Calculated properties

When BaSe3 [Aea2] is calculated with PBEsol, the hole mass (harmonic mean over directions) is 0.500 m_e and the highest zone-centre vibration of the computed cell is 252.7 cm⁻¹.
When KCuS [Cmcm] is calculated with r2SCAN (remark: doubtful), the hole mass (harmonic mean over directions) is 0.996 m_e.
We ran BEEF-vdW on BiSbSe$_2$Te [No. 11] and found that its hole mass (harmonic mean over directions) is 0.647 m_e, its shear modulus (Hill average) is 8.77 GPa, its Young's modulus (Hill average) is 21.41 GPa and its Poisson's ratio (Hill average) is 0.221.
We ran HSE06 on KCsLiVTe4 [I-4] (remark: doubtful) and found that its hole mass (harmonic mean over directions) is 1.843 m_e.